Th2S5 (Pbcn): calculated and measured properties

### Density
| source | value | notes |
|---|---|---|
| DFT-r2SCAN | 6.9 g/cm³ | calculated |
| measured | 6.92 g/cm³ | pycnometry |
| measured | 6.99 g/cm³ | orthorhombic, single crystal, X-ray density |